At the LDA level, orthorhombic Y3As2PO12 (C222) (remark: doubtful: it includes the strain energy of another functional's geometry) shows a mixing energy relative to YPO4 and YAsO4 in the P6222 structure of 1.521 meV/atom.
According to GGA-PBEsol, Y3AsP2O12 (C222) (remark: doubtful: the cell and its end members may not have kept one structure) has a mixing energy relative to YPO4 and YAsO4 in the P6222 structure of 1.565 meV/atom.